Computed values

formula; symmetry; case; functional; remark; result
BaIn2O4; #11; -; r²SCAN+D3(BJ); -; "one-third of the trace of the high-frequency dielectric tensor 3.923; zero-frequency electronic refractive index (directional average) 1.981"
K2YBiS4; #10; [100] axis strained uniaxially by +2.25%; GGA-PBEsol; without LO-TO splitting; ω_max(Γ) 260 1/cm